## cubic AgSc₂Au [Fm-3m]
r2SCAN-L results
energy of formation: -0.50 eV per atom

## rhombohedral GaAl₃N₄ [R3m], under an applied pressure of 8 GPa
G0W0+BSE results
refractive index at 589 nm with excitons: 2.208

## orthorhombic InB₃N₂As₂ [Amm2]
HSE06 results
remark: doubtful: it relaxed to a cell whose proportions differ from the given one's by over 8%
energy of formation: 0.26 eV per atom

## orthorhombic Hf₂Ta₂CN₃ [Cmmm]
GAM results
volume: 11.4 Å³ per atom

## monoclinic Rb₂BiSbO₄ [C2], [100] axis strained uniaxially by -1.5%
r2SCAN+SOC results
calculated band gap: 2.24 eV

## MoBiAs [Cmc21]
LDA results
volume: 20.0 Å³ per atom

## rhombohedral Cd₅Se₄Te [R-3m]
r²SCAN results
density of states within about 0.2 eV of the Fermi level: 0.123 states/eV per atom

## Ti4GeC2Sb [P-6m2]
PET-OMAD-S (machine-learned potential) results
volume: 13.7 Å³ per atom

## cubic Ca₄O₃ [P-43m]
BEEF-vdW results
energy of formation: -2.42 eV per atom

## monoclinic Hg₂Zn₂Se₃S [C2]
Stillinger-Weber (force field) results
bulk modulus: 64 GPa

## tetragonal Pd₂NiGa [P4/mmm]
PBEsol results
volume: 13.3 Å³ per atom

## tetragonal GeSi₃ [P-4m2], -0.75% isotropic strain within the (001) plane
WC results
energy relative to the unstrained cell: 1.209 meV/atom
mean in-plane stress, positive in tension: -1.231 GPa